Task: estimate the DD-r2SCAN result for a vacancy of O in monoclinic HfO2 (P21/c) (on the O site with 3 Hf neighbours at a mean 2.08 Å, net spin 1 μB at charge +1 and 0 μB at charge 0, in a metastable form at charge 0) (remark: such values missed their lab check).
Answer: vertical emission energy if radiative (electron capture at charge +1) 0.93 eV and vertical photoionization energy (electron release from charge 0) 3.05 eV

Q: What does HISS give for the N_Si defect in silicon-I (spin-polarized, total moment 0 μB at charge state +1 and 1 μB at charge state 0) (remark: such values missed their lab check)?
A: The vertical emission energy if radiative (electron capture at charge +1) is 0.36 eV, the vertical photoionization energy (electron release from charge 0) is 1.34 eV, the vertical emission energy if radiative (hole capture at charge 0) is 0.08 eV and the vertical photoionization energy (hole release from charge +1) is 1.06 eV.

Task: estimate the r²SCAN result for the Re_Si defect in α-quartz silica (P3₂21) (overall spin moment 1 μB when the defect charge is 0, 2 μB when it is -1, metastable arrangement when it is -1) (remark: such energies were too low in their lab check).
Answer: vertical emission energy if radiative (electron capture at charge 0) 0.21 eV, vertical photoionization energy (electron release from charge -1) 2.93 eV, vertical emission energy if radiative (hole capture at charge -1) 3.68 eV and vertical photoionization energy (hole release from charge 0) 6.39 eV

Q: What does HISS give for the V_C-Cl_C complex in 4H-silicon carbide (P6₃mc) (hh configuration (hexagonal C site + hexagonal C site), total magnetic moment 0 μB for q = +1 and 1 μB for q = 0) (remark: such values missed their lab check)?
A: The vertical emission energy if radiative (electron capture at charge +1) is 0.16 eV, the vertical photoionization energy (electron release from charge 0) is 1.56 eV, the vertical emission energy if radiative (hole capture at charge 0) is 2.12 eV and the vertical photoionization energy (hole release from charge +1) is 3.52 eV.

Task: estimate the HISS result for the N_O defect in β-gallium oxide (C2/m) (4-fold Ga-coordinated O site, mean distance 2.01 Å, total magnetic moment 1 μB for q = 0 and 0 μB for q = -1, metastable configuration for q = 0) (remark: the host also self-traps holes; such values missed their lab check).
Answer: vertical emission energy if radiative (hole capture at charge -1) 0.96 eV and vertical photoionization energy (hole release from charge 0) 4.20 eV

Task: estimate the DD-r2SCAN result for the V_Ga-B_Ga complex in wurtzite gallium nitride (spin-polarized, total moment 1 μB at charge state -2 and 0 μB at charge state -3) (remark: such values missed their lab check).
Answer: vertical emission energy if radiative (electron capture at charge -2) 0.34 eV, vertical photoionization energy (electron release from charge -3) 1.81 eV, vertical emission energy if radiative (hole capture at charge -3) 1.88 eV and vertical photoionization energy (hole release from charge -2) 3.35 eV

Q: What does r²SCAN give for the Feᵢ defect in β-silicon nitride (overall spin moment 2 μB when the defect charge is 0, 3 μB when it is -1, metastable arrangement when it is 0) (remark: a lower electronic state was found; such energies were too low in their lab check)?
A: The vertical emission energy if radiative (electron capture at charge 0) is 2.03 eV, the vertical photoionization energy (electron release from charge -1) is 3.72 eV, the vertical emission energy if radiative (hole capture at charge -1) is 1.27 eV and the vertical photoionization energy (hole release from charge 0) is 2.95 eV.

Q: What does HSE06 give for N on O's site next to a vacancy of O in InGaZnO4 (P2/m) (with its cations ordered, on the O site with 2 Ga + 2 Zn neighbours at a mean 2.03 Å and the O site with 3 In + 1 Zn neighbours at a mean 2.12 Å, net spin 1 μB at charge +2 and 0 μB at charge +1, in a metastable form at charge +1) (remark: the pair isn't bound at some charges; such energies were too low in their lab check)?
A: The vertical emission energy if radiative (electron capture at charge +2) is 0.46 eV, the vertical photoionization energy (electron release from charge +1) is 2.62 eV, the vertical emission energy if radiative (hole capture at charge +1) is 0.40 eV and the vertical photoionization energy (hole release from charge +2) is 2.56 eV.

Task: estimate the HSE06 result for the V_Ge-Sb_Si complex in zinc-blende SiGe (ordered alloy, total magnetic moment 0 μB for q = -1 and 1 μB for q = -2) (remark: it has rearranged away from the named sites; the same atoms are lower as another defect; such energies were too low in their lab check).
Answer: vertical emission energy if radiative (electron capture at charge -1) 0.23 eV and vertical photoionization energy (hole release from charge -1) 0.87 eV

Task: estimate the DD-r2SCAN result for the Fᵢ defect in monoclinic zirconia (P2₁/c) (overall spin moment 1 μB when the defect charge is 0, 0 μB when it is -1, metastable arrangement when it is 0) (remark: such values missed their lab check).
Answer: vertical emission energy if radiative (electron capture at charge 0) 2.69 eV and vertical photoionization energy (electron release from charge -1) 5.81 eV

Task: estimate the HSE06 result for Rh on Zn's site in wurtzite ZnO (P63mc) (net spin 1 μB at charge +2 and 2 μB at charge +1) (remark: such energies were too low in their lab check).
Answer: vertical emission energy if radiative (electron capture at charge +2) 0.73 eV and vertical photoionization energy (hole release from charge +2) 1.81 eV

Q: What does HSE06 give for Ge on C's site next to a vacancy of C in C (Fd-3m) (net spin 1 μB at charge +1 and 2 μB at charge 0) (remark: such energies were too low in their lab check)?
A: The vertical emission energy if radiative (electron capture at charge +1) is 4.85 eV, the vertical photoionization energy (electron release from charge 0) is 4.98 eV, the vertical emission energy if radiative (hole capture at charge 0) is 0.31 eV and the vertical photoionization energy (hole release from charge +1) is 0.44 eV.

Q: What does HISS give for the V_Hf defect in zircon-type hafnium silicate (spin-polarized, total moment 1 μB at charge state -3 and 0 μB at charge state -4) (remark: one charge is never the lowest (negative U); such values missed their lab check)?
A: The vertical emission energy if radiative (electron capture at charge -3) is 3.88 eV, the vertical photoionization energy (electron release from charge -4) is 7.06 eV, the vertical emission energy if radiative (hole capture at charge -4) is 1.15 eV and the vertical photoionization energy (hole release from charge -3) is 4.32 eV.

Task: estimate the HSE06 result for interstitial C in α-Al2O3 (R-3c) (net spin 1 μB at charge +1 and 0 μB at charge 0, in a metastable form at charge +1) (remark: one charge is never the lowest (negative U); such energies were too low in their lab check).
Answer: vertical emission energy if radiative (electron capture at charge +1) 2.92 eV, vertical photoionization energy (electron release from charge 0) 5.86 eV, vertical emission energy if radiative (hole capture at charge 0) 2.26 eV and vertical photoionization energy (hole release from charge +1) 5.19 eV

Q: What does r²SCAN give for the Y_La defect in hexagonal lanthanum oxide (spin-polarized, total moment 0 μB at charge state 0 and 1 μB at charge state -1) (remark: one charge would lose its carrier to a band; the host also self-traps holes; such energies were too low in their lab check)?
A: The vertical emission energy if radiative (hole capture at charge -1) is 3.48 eV.

Q: What does DD-r2SCAN give for the Co_Hf defect in HfZrO₄ (HZO) (Pc) (spin-polarized, total moment 3 μB at charge state -2 and 2 μB at charge state -3) (remark: the host also self-traps holes; such values missed their lab check)?
A: The vertical emission energy if radiative (hole capture at charge -3) is 4.68 eV.